formula; space group; case; functional; largest spin moment on one atom [μB]
(1 0 0) Mg2V3O8 surface; C2/m, #12; d_slab = 9.8 Å; HISS; 0.839